crystal; space group; case; method; result
BaPt2Al2; No. 139; -; DFT-r2SCAN; volume 21.7 Å³/atom
PbMnO3; R-3c; -; r2SCAN+U+rVV10; volume 11.4 Å³/atom
Zr3Ti3Cr6Ge5Si; No. 189; (21-31) facet; DFT-r2SCAN; surface energy 2.14 J/m2
Ba2PdMoTe4; No. 132; -; DFT-r2SCAN; formation energy -0.91 eV/atom